First-principles data

Calculations on Sr3TeSe2 (Immm) with r²SCAN+rVV10 yield a total magnetic moment per atom of 0.0 μB/atom. Calculations on Ba3Pd8Hg (R3m) with DFT (r2SCAN) yield a total magnetic moment per atom of 0.0 μB/atom. Calculations on Nb6Sr3Cl2F18 (P-3m1) with DFT (r2SCAN) yield a total magnetic moment per atom of 0.0 μB/atom. Calculations on Mo3Zn2O8 (R-3m) with DFT (r2SCAN) yield a total magnetic moment per atom of 0.0 μB/atom. With r²SCAN+D4, we obtain for BiY6Te7I7 (R32) a total magnetic moment per atom of 0.0 μB/atom. With DFT (r2SCAN), we obtain for Y12Ta2WTcO28 (P2) a total magnetic moment per atom of 0.0 μB/atom. Calculations on Zr2Sc4C5 (C2/m) with DFT (r2SCAN) yield a total magnetic moment per atom of 0.0 μB/atom. With DFT (r2SCAN), we obtain for TaInCaSrO6 (Pc) a total magnetic moment per atom of 0.0 μB/atom. With DFT (r2SCAN), we obtain for orthorhombic zirconium tungsten phosphate a total magnetic moment per atom of 0.0 μB/atom. With r²SCAN+U, we obtain for Ni2Tm2O7 (Fd-3m) (remark: 4f moments left out) a total magnetic moment per atom of 0.0 μB/atom. Calculations on Hf10C6As5 (P-6m2) with DFT (r2SCAN) yield a total magnetic moment per atom of 0.0 μB/atom. Calculations on InY3O6 (R-3) with DFT (r2SCAN) yield a total magnetic moment per atom of 0.0 μB/atom.